DFT results

According to LAK on r2SCAN geometries, SnO2 (P42/mnm) doped on the O site at an atomic ratio Se/(Se + O) = 1.04% (5.7×10²⁰ cm⁻³) (periodic array of neutral dopants, at the undoped r2SCAN lattice, site symmetry m, no spin-orbit coupling) (remark: not checked against measurements; another form is close in energy, and other methods may prefer it) has a theoretical mean energy of the lowest Se p level in the gap (above the valence band edge) of 0.21 eV, a theoretical bottom of the lowest Se p level in the gap (above the valence band edge) of 0.20 eV, a theoretical top of the lowest Se p level in the gap (above the valence band edge) of 0.23 eV, a filling of the lowest Se p level in the gap of 100 % and a share on Se of the lowest Se p level in the gap of 25 %.